{"compound": "tetragonal TaNbC2(100) surface", "space_group": "P4/nmm", "system": "slab thickness = 9.4 Å", "method": "r2SCAN", "average DOS within approximately ±0.2 eV of the Fermi level [states/eV per atom]": 0.357}
{"compound": "rhombohedral SrHfP2(11-20) surface", "space_group": "R3m", "system": "slab thickness = 9.6 Å", "method": "PBEsol", "average DOS within approximately ±0.2 eV of the Fermi level [states/eV per atom]": 0.218}
{"compound": "hexagonal Nb4CuGaC2(11-20) surface", "space_group": "P-6m2", "system": "slab thickness = 6.2 Å", "method": "HSE12s", "average DOS within approximately ±0.2 eV of the Fermi level [states/eV per atom]": 0.475}
{"compound": "tetragonal Ti2NbCN2(110) surface", "space_group": "I4mm", "system": "slab thickness = 6.4 Å", "method": "r2SCAN+SOC", "remark": "doubtful", "average DOS within approximately ±0.2 eV of the Fermi level [states/eV per atom]": 0.382}
{"compound": "LaCu2GaSn", "space_group": "P4/nmm", "system": "(100) surface, 6.6 Å film", "method": "r2SCAN", "average DOS within approximately ±0.2 eV of the Fermi level [states/eV per atom]": 0.794}
{"compound": "MgNiIn", "space_group": "Pnma", "system": "(010) surface, 6.4 Å film", "method": "rev-vdW-DF2", "remark": "doubtful", "average DOS within approximately ±0.2 eV of the Fermi level [states/eV per atom]": 0.713}
{"compound": "Sr2Ag2Ge", "system": "(010) film, about 12 Å thick (on the ordered crystal's own axes), with Cd for the outermost Ag", "method": "HSE06", "average DOS within approximately ±0.2 eV of the Fermi level [states/eV per atom]": 0.329}
{"compound": "BaIrRhB2", "space_group": "I-4m2", "system": "(100) surface, 5.8 Å film", "method": "r2SCAN", "average DOS within approximately ±0.2 eV of the Fermi level [states/eV per atom]": 0.437}
{"compound": "orthorhombic Ca3In3Sn2(001) surface", "space_group": "Cmcm", "system": "slab thickness = 16.3 Å", "method": "r2SCAN", "average DOS within approximately ±0.2 eV of the Fermi level [states/eV per atom]": 0.451}
{"compound": "orthorhombic Mg2LaY2(001) surface", "space_group": "Cmcm", "system": "slab thickness = 8.2 Å", "method": "r2SCAN+SOC", "average DOS within approximately ±0.2 eV of the Fermi level [states/eV per atom]": 1.268}
{"compound": "rhombohedral AuBi2Sb", "space_group": "R-3m", "method": "LDA", "average DOS within approximately ±0.2 eV of the Fermi level [states/eV per atom]": 0.473, "mean magnitude of the group velocity on the Fermi surface [10⁵ m/s]": 11.78}
{"compound": "tetragonal Ta2W3", "space_group": "P4/mmm", "method": "optB88-vdW", "average DOS within approximately ±0.2 eV of the Fermi level [states/eV per atom]": 0.588}
{"compound": "MgNi2Al", "space_group": "P4/mmm", "method": "WC", "average DOS within approximately ±0.2 eV of the Fermi level [states/eV per atom]": 0.526, "mean magnitude of the group velocity on the Fermi surface [10⁵ m/s]": 4.954}
{"compound": "tetragonal NbPd2(110) surface", "space_group": "I4/mmm", "system": "slab thickness = 9.4 Å", "method": "optB88-vdW", "average DOS within approximately ±0.2 eV of the Fermi level [states/eV per atom]": 0.827}
{"compound": "orthorhombic lithium ozonide(010) surface", "space_group": "Imm2", "system": "slab thickness = 5.0 Å", "method": "TASK", "average DOS within approximately ±0.2 eV of the Fermi level [states/eV per atom]": 0.195}
{"compound": "Co4NiCu", "space_group": "P3m1", "method": "r2SCAN", "average DOS within approximately ±0.2 eV of the Fermi level [states/eV per atom]": 0.745, "spin polarisation of the electronic states near the Fermi level [%]": -63.71, "Hill-averaged shear modulus GH [GPa]": 90.59, "Hill-averaged Young's modulus [GPa]": 237.4, "C11 [GPa]": 359.5, "C12 [GPa]": 175.4}
{"compound": "hexagonal AuZn5(10-10) surface", "space_group": "P-62m", "system": "slab thickness = 16.5 Å", "method": "HSE03", "average DOS within approximately ±0.2 eV of the Fermi level [states/eV per atom]": 0.179}
{"compound": "orthorhombic Zr6Ru5Pd(001) surface", "space_group": "Immm", "system": "slab thickness = 6.9 Å", "method": "vdW-DF3-opt2", "average DOS within approximately ±0.2 eV of the Fermi level [states/eV per atom]": 0.797}
{"compound": "Ti2GaN", "system": "slab cut parallel to the (11-20) plane, approximately 9 Å thick, indexed in the unit cell of the ordered structure", "method": "HSE06", "average DOS within approximately ±0.2 eV of the Fermi level [states/eV per atom]": 0.381}
{"compound": "tetragonal La5CS4(110) surface", "space_group": "I4/m", "system": "slab thickness = 19.3 Å", "method": "optB88-vdW", "average DOS within approximately ±0.2 eV of the Fermi level [states/eV per atom]": 0.406}
{"compound": "ZrTiSi", "space_group": "I4/mmm", "system": "(001) surface, 14.7 Å film", "method": "PBEsol", "average DOS within approximately ±0.2 eV of the Fermi level [states/eV per atom]": 1.145}
{"compound": "tetragonal Nb5W4", "space_group": "I4/mmm", "method": "r2SCAN", "average DOS within approximately ±0.2 eV of the Fermi level [states/eV per atom]": 0.767}
{"compound": "tetragonal Ti4O5(001) surface", "space_group": "I4/m", "system": "slab thickness = 4.1 Å", "method": "PBEsol", "average DOS within approximately ±0.2 eV of the Fermi level [states/eV per atom]": 0.436}
{"compound": "rhombohedral CaYSeS(11-20) surface", "space_group": "R3m", "system": "slab thickness = 4.0 Å", "method": "r2SCAN+rVV10", "average DOS within approximately ±0.2 eV of the Fermi level [states/eV per atom]": 0.841}
{"compound": "Mn3Fe", "system": "slab cut parallel to the (0001) plane, thickness ≈ 12 Å, indexed as {0001} in the underlying hexagonal cell", "method": "LDA", "average DOS within approximately ±0.2 eV of the Fermi level [states/eV per atom]": 1.104}
{"compound": "TaCrB4", "space_group": "P6/mmm", "method": "PBEsol", "average DOS within approximately ±0.2 eV of the Fermi level [states/eV per atom]": 0.476, "spin polarisation of the electronic states near the Fermi level [%]": 41.30, "max. atomic spin moment ms [μB]": 1.648}
{"compound": "tetragonal Y5NiAu4(101) surface", "space_group": "P4/mmm", "system": "slab thickness = 10.3 Å", "method": "HSE06", "average DOS within approximately ±0.2 eV of the Fermi level [states/eV per atom]": 0.488}
{"compound": "YbVO4", "space_group": "I41/amd", "system": "(100) surface, 10.5 Å film", "method": "LDA", "average DOS within approximately ±0.2 eV of the Fermi level [states/eV per atom]": 1.789, "spin polarisation of the electronic states near the Fermi level [%]": -99.38, "max. atomic spin moment ms [μB]": 0.821}
{"compound": "HfGe", "system": "(001) film, about 10 Å thick", "method": "WC", "average DOS within approximately ±0.2 eV of the Fermi level [states/eV per atom]": 0.330}
{"compound": "Sc2AsSe", "system": "slab cut parallel to the (11-20) plane, parent-cubic {110} orientation, thickness of about 10 Å, with replacement of the outermost scandium by lutetium", "method": "r2SCAN", "average DOS within approximately ±0.2 eV of the Fermi level [states/eV per atom]": 0.465}
{"compound": "tetragonal TiAu4", "space_group": "I4/m", "method": "HSE06", "remark": "doubtful: the average over energy may be far from the value at the Fermi level itself, and can even change the other way", "average DOS within approximately ±0.2 eV of the Fermi level [states/eV per atom]": 0.394}
{"compound": "orthorhombic Ba3Pd2Ga2(100) surface", "space_group": "Immm", "system": "slab thickness = 8.7 Å", "method": "PBEsol", "average DOS within approximately ±0.2 eV of the Fermi level [states/eV per atom]": 0.716}